When a (110)-oriented surface of monoclinic BaRh2Si2 (barium rhodium silicide) (P2_1/c, no. 14) is calculated with r2SCAN, the surface energy σ is 1.02 J/m^2.
We ran r²SCAN+rVV10 on SrBiO2I (Cmcm) and found that its r2SCAN Boltzmann-transport lattice thermal conductivity κl along the best-conducting direction at room temperature is 6.10 W/mK.
We ran r²SCAN+rVV10 on a (111)-oriented surface of monoclinic Tl2Hg3Te4 (thallium mercury telluride) (C2/c, no. 15) and found that its surface energy σ is 0.32 J/m^2.
When rhombohedral Ca3Ga2O6 (calcium gallium oxide) (R-3m, no. 166) (gap: G0W0) is calculated with derived from HSE06, and from the Bethe-Salpeter equation (on r²SCAN's bands, from G0W0's gap), with any spin-orbit correction, the spin-orbit-corrected transition energy of the lowest dipole-allowed exciton is 4.61 eV.
We ran r2SCAN on hexagonal Ca3InN3 (calcium indium nitride) (P6_3/m, no. 176) and found that its density is 3.82 g/cm3, its ΔE vs. competing phases is 76 meV per atom and its cohesive energy per atom is 4.02 eV/atom.
When orthorhombic Na3CuTe2 (sodium copper telluride) (Pnma, no. 62) (temperature: 600, bands: hse06, carriers: electrons, doping: 19) is calculated with AMSET without the carriers' screening of phonons (r²SCAN's bands fitted to HSE06's, with spin-orbit coupling), the n-type carrier mobility at 600 K computed with AMSET is 43 cm² V⁻¹ s⁻¹, the electron drift mobility along the second-best axis at T = 600 K from AMSET is 39 cm² V⁻¹ s⁻¹, the polar optical phonon (POP) fraction of intrinsic electron scattering at 600 K is 99 %, the Fröhlich scattering rate for electrons in the pristine material at 600 K is 170.1 per ps, the AMSET-calculated mobility at 600 K for an electron concentration of 10¹⁹ cm⁻³ is 36 cm² V⁻¹ s⁻¹ and the σ (AMSET, ne = 10¹⁹ cm⁻³, T = 600 K) is 58 S/cm.
When hexagonal Rb2Tl12Te7 (rubidium thallium telluride) (P-6, no. 174) is calculated with HSE06, the average volume per atom is 39.2 A^3/atom.
When monoclinic Cu2CdSiTeSe3 (Cm, no. 8) is calculated with an optimally tuned hybrid with spin-orbit coupling, the computed band-gap energy is 1.47 eV.
We ran r2SCAN on monoclinic ordered Mg0.75Cd0.25O (Cm, no. 8) and found that its computed band-gap energy is 2.39 eV.
We ran r2SCAN on rhombohedral Zr2Se3 (zirconium selenide) (R-3, no. 148) and found that its modulus of rigidity (G) is 43 GPa and its Young's modulus E is 108 GPa.
When a (112)-oriented surface of tetragonal La-Mg-Sn compound LaMg6Sn2 (P4/mmm, no. 123) is calculated with r2SCAN, the surface energy σ is 0.66 J/m^2.
We ran r²SCAN, from the Fermi surface on orthorhombic Ti-Ta compound TiTa3 (Immm, no. 71) and found that its directionally averaged Drude plasma energy is 5.15 eV.
We ran r²SCAN+rVV10 on a (0001)-oriented surface of rhombohedral Ta-Ir compound Ta8Ir (R-3, no. 148) and found that its E_vac − EF is 3.86 eV.
When monoclinic BiWSbO6 (C2, no. 5) is calculated with r2SCAN, the lattice contribution to the thermal conductivity along a at room temperature (Boltzmann transport, r2SCAN functional) is 1.59 W/mK, the r2SCAN lattice thermal conductivity κL in the b direction at room temperature from the phonon Boltzmann equation is 3.02 W/mK, the r2SCAN BTE lattice thermal conductivity along c at room temperature is 3.70 W/mK, the MFP below which phonons contribute 50% of κ_lat at room temperature (r²SCAN, BTE) is 5.4 nm, the average lattice thermal conductivity κL at room temperature without isotope scattering (Boltzmann transport equation, r2SCAN) is 2.77 W/mK and the four-phonon contribution to the total scattering rate of heat-carrying phonons at room temperature (BTE, r2SCAN) is 11.4 %.
We ran r2SCAN on a (201)-oriented surface of B20 ruthenium monosilicide and found that its surface energy σ is 2.33 J/m^2.
When hexagonal Tl3TaO4 (thallium tantalum oxide) (P6_3/m, no. 176) is calculated with r²SCANh, the computed band-gap energy is 2.77 eV.
When tetragonal Pu-In compound PuIn (P4/mmm, no. 123) is calculated with r2SCAN, the Ep,mid/Ep,max of the three principal plasma energies is 1, the solar absorption efficiency of a flat surface is 39 %, the daylight transmittance at a film thickness of 10 nm is 22 %, the plasmonic FOM (−Re ε/Im ε) at 300 nm is 0.28, the power reflection coefficient at 300 nm is 49 % and the reflectivity difference ΔR between polarisations at λ = 300 nm is 12 points.
We ran r2SCAN on a (100)-oriented surface of orthorhombic Zn2BeO3 (zinc beryllium oxide) (Imm2, no. 44) and found that its surface energy σ is 1.04 J/m^2.
When beta-lithium metagallate is calculated with an optimally tuned hybrid (PBE-based), the tuned short-range Hartree–Fock exchange fraction is 30.3 % and the spread of the Wannier function used for tuning is 0.95 Å².
We ran r2SCAN on rhombohedral Ti2CN (R-3m, no. 166) and found that its TD-DFT optical penetration depth δp at λ = 30.4 nm is 11.5 nm, its TD-DFT optical penetration depth δp at λ = 58.4 nm is 5.5 nm, its reflectivity at 30.4 nm (TDDFT) is 1.29 % and its reflectivity at 58.4 nm (TDDFT) is 22.8 %.
We ran G0W0 from r²SCAN (with r²SCAN's spin-orbit coupling added) on orthorhombic SrScO(BO3) (Pnma, no. 62) and found that its computed min. direct gap (G0W0, incl. SOC) is 7.18 eV and its smallest vertical gap minus band gap by single-shot GW including spin-orbit effects is 0.00 eV.
We ran r2SCAN on orthorhombic Ba-Rh-Cd compound BaRhCd (Pnma, no. 62) and found that its phonon-limited resistivity at room temperature along the most conductive direction (r2SCAN) is 35.99 μΩ-cm, its ratio of the largest to the smallest principal resistivity calculated with r2SCAN is 1.54, its phonon-limited resistivity at 77 K from the Ziman formula (r2SCAN) is 9.94 μΩ-cm, its r2SCAN phonon-limited TCR at room temperature is 0.342 % per K, its Drude relaxation time at room temperature is 15.7 fs and its r2SCAN plasma frequency is 2.61 eV.
We ran r2SCAN on tetragonal Al2SiS (I-42d, no. 122) and found that its heat of formation is -0.44 eV/atom.
We ran r2SCAN on HfMoSb4 (Cm) and found that its average volume per atom is 23.1 A^3/atom.